Calculated properties

Zr7Ir3 (P63mc) was studied in r2SCAN, where its shear modulus G equals 37 GPa and its Young modulus equals 100 GPa.